Calculated properties

Ge2 N2 O1(110) surface [#36], d$_{slab}$ = 4.9 Å
functional: PBE0@PBE
calculated bandgap energy: 4.08 eV

Hf2Zr2Se5S3, sheet
functional: DFT-PBEsol
remark: doubtful: it includes the strain energy of another functional's geometry
enthalpy of mixing from the two-dimensional end members HfZrSe$_4$ and HfZrS$_4$ of the same structure type: 1.168 meV/atom

Al1 Ga3 P4 [#1], Si$_{P}$ (site 4 of 4), substituted fraction x = 1/16
functional: WC
calculated widest gap in the density of states around E$_F$: 1.306 eV
calculated ε(lowest unoccupied) − ε(highest occupied): 0.000 eV

As1 Ga1 In1 Sb1 [#156]
functional: DFT-PBE
remark: doubtful: the cell and its end members may not have kept one structure
energy of mixing ΔE$_{mix}$ (reference states: Ga$_2$AsSb and In$_2$AsSb, both in space group P3m1): 61.66 meV/atom

Pb4 S2 Se1 Te1 [#10], neutral Vac$_{Pb}$ (next to 3 S, 1 Se and 2 Te), 32-atom cell, chemical potentials of the pure elements
functional: PET-OMAD-S (machine-learned potential)
ΔE$_f$: 1.57 eV

N3 Sc2 Y1 [#164], Ge$_{N}$ (next to 3 Sc and 3 Y), substituted fraction x = 1/12
functional: DFT (LDA)
remark: doubtful: it includes the strain energy of another functional's geometry
energy of substitution: 6.69 eV

Pt1 S2 Se2 Sn1 [#6], ultrathin sheet, 2-layer stack
functional: PBE+D3(BJ)
⟨d$_{NN}$⟩: 2.480 Å
thickness between the outermost atoms: 8.316 Å
average layer spacing d$_{avg}$: 5.391 Å

Cd3 O5 Zn2 [#166]
functional: DFT-PBEsol
N(E) within ~0.4 eV of E$_F$: 0.028 states/eV per atom

Al1 Ga1 Mn2 [#47]
functional: PW91
remark: doubtful: it includes the strain energy of another functional's geometry
ΔH$_f$: -0.21 eV atom⁻¹

zinc silicon nitride(11$\bar{2}$0) surface [#160], d$_{slab}$ = 9.1 Å
functional: PW91
calculated minimum vertical band gap: 1.215 eV

Cu3Au-type Ag$_3$Au(111) surface, d$_{slab}$ = 4.8 Å
functional: PET-OMAD-S (machine-learned potential)
surface energy per unit area: 0.98 J m⁻²

Sc3In2GaN6 [P2/m]
functional: DFT-PBEsol
theoretical density: 6.297 g/cm³
⟨d$_{NN}$⟩: 2.230 Å
a: 5.464 Å
unit-cell parameter b: 3.196 Å
unit-cell edge length c: 7.827 Å
β angle of the conventional unit cell: 90.98 °

Ag1 Al5 [#12], Zn$_{Ag}$, substituted fraction x = 1/6
functional: PET-OMAD-S (machine-learned potential)
energy of substitution: 0.16 eV

Li2AgCd, (110) film, about 9 Å thick, with Hg for the outermost Ag
functional: DFT (r2SCAN)
work function: 3.86 eV

S2 Se4 Sn3 [#8], Sb$_{S}$ (site 1 of 2), substituted fraction x = 1/6
functional: PET-MAD-S 1.6+D3(BJ) (machine-learned potential)
energy of substitution: 2.00 eV

Cd2HgZn2Se3S2 [Cm]
functional: Stillinger-Weber (force field)
B$_0$: 66 GPa